{"formula": "gaseous AsH2(tBu)", "case": "name: (tert-butyl)arsine", "xc": "G0W0@ωB97X-D3(BJ)//ωB97X-D3(BJ)", "remark": "not checked against measurements", "binding energy of occupied level 10 (counted from the highest, with levels of like energy grouped) [eV]": 20.2, "binding energy of occupied level 11 (counted from the highest, with levels of like energy grouped) [eV]": 22.5, "binding energy of occupied level 12 (counted from the highest, with levels of like energy grouped) [eV]": 25.6}
{"formula": "gaseous Se(CF3)Cl", "case": "name: chloro(trifluoromethyl)selenium", "xc": "G0W0@ωB97X-D3(BJ)//ωB97X-D3(BJ)", "remark": "not checked against measurements", "binding energy of occupied level 10 (counted from the highest, with levels of like energy grouped) [eV]": 20.8, "binding energy of occupied level 11 (counted from the highest, with levels of like energy grouped) [eV]": 22.6, "binding energy of occupied level 12 (counted from the highest, with levels of like energy grouped) [eV]": 24.2, "binding energy of occupied level 13 (counted from the highest, with levels of like energy grouped) [eV]": 26.8, "binding energy of occupied level 14 (counted from the highest, with levels of like energy grouped) [eV]": 38.6}